PET-OMat-S (machine-learned potential) gives V6PdPtSiGe3 [Pm] a compression modulus of 166 GPa. PBEsol predicts that BiIrSr2O6 [P-1] (remark: not the ground state) has a compression modulus of 129 GPa. PET-OMAD-S+D3(BJ) (machine-learned potential) predicts that Bi2Sb2S3Te3 [Pm] has a compression modulus of 38 GPa. PBEsol predicts that Al8P5Bi3 [Pm] has a compression modulus of 64 GPa.